Calculated properties

the gas-phase reaction Nb(O)Et3 → Nb(O)Et2 + Et was studied in PBE0-D3(BJ) (remark: not checked against measurements), where its DH_298 (bond dissociation enthalpy) equals 249.6 kJ mol⁻¹ and its molar reaction entropy Δ_rS_m at 298 K and 1 bar equals 158 J/(mol K).
the gas-phase reaction TaMe3 → TaMe2 + Me was studied in PBE0-D3(BJ) (remark: a ground state's spin is unsure), where its DH_298 (bond dissociation enthalpy) equals 309.3 kJ mol⁻¹ and its molar reaction entropy Δ_rS_m at 298 K and 1 bar equals 136 J/(mol K).
Within ωB97M(2)//PBE0-D3(BJ), the gas-phase reaction SiH3I → SiH2I + H is found to have a DH_298 (bond dissociation enthalpy) of 377.7 kJ mol⁻¹.
the gas-phase reaction NbCl4(hmds) → NbCl4 + hmds (hmds: bis(trimethylsilyl)amido) was studied in r²SCAN-D4//PBE0-D3(BJ) (remark: not checked against measurements), where its DH_298 (bond dissociation enthalpy) equals 296.2 kJ mol⁻¹.
the gas-phase reaction W(iBu)Cl5 → WCl5 + iBu was studied in CCSD(T)//PBE0-D3(BJ) (remark: spin-orbit coupling is treated only roughly), where its DH_298 (bond dissociation enthalpy) equals 107.7 kJ mol⁻¹.
the gas-phase reaction RhCl3 → RhCl2 + Cl was studied in ωB97M(2)//PBE0-D3(BJ) (remark: not checked against measurements; a ground state's spin is unsure), where its DH_298 (bond dissociation enthalpy) equals 212.4 kJ mol⁻¹.
Within PBE0-D3(BJ), the gas-phase reaction BMe3(OMe2) → BMe3 + Me2O (remark: this method missed its lab check) is found to have a DH_298 (bond dissociation enthalpy) of 15.9 kJ mol⁻¹ and a molar reaction entropy Δ_rS_m at 298 K and 1 bar of 175 J/(mol K).
the gas-phase reaction Pt(CO)3(NH3) → Pt(CO)2(NH3) + CO was studied in ωB97M(2)//PBE0-D3(BJ) (remark: not checked against measurements), where its DH_298 (bond dissociation enthalpy) equals 63.7 kJ mol⁻¹.
the gas-phase reaction Sn(iPrCp)2 → Sn(iPrCp) + iPrCp was studied in PBE0-D3(BJ) (remark: not checked against measurements), where its DH_298 (bond dissociation enthalpy) equals 261.2 kJ mol⁻¹ and its molar reaction entropy Δ_rS_m at 298 K and 1 bar equals 223 J/(mol K).
Within PBE0-D3(BJ), the gas-phase reaction GeCl3(SH) → GeCl3 + SH (remark: not checked against measurements) is found to have a DH_298 (bond dissociation enthalpy) of 299.3 kJ mol⁻¹ and a molar reaction entropy Δ_rS_m at 298 K and 1 bar of 148 J/(mol K).
the gas-phase reaction ZnCl(acac) → ZnCl + acac (acac: acetylacetonato) was studied in PBE0-D3(BJ) (remark: not checked against measurements), where its DH_298 (bond dissociation enthalpy) equals 391.9 kJ mol⁻¹ and its molar reaction entropy Δ_rS_m at 298 K and 1 bar equals 188 J/(mol K).
Within ωB97M-V//PBE0-D3(BJ), the gas-phase reaction AlH2(NMe2) → AlH(NMe2) + H (remark: not checked against measurements) is found to have a DH_298 (bond dissociation enthalpy) of 367.9 kJ mol⁻¹, a reaction free energy at 298 K and 1 bar of 332 kJ mol⁻¹, a reaction free energy at 500 K and 1 bar of 306 kJ mol⁻¹ and a reaction free energy at 700 K and 1 bar of 281 kJ mol⁻¹.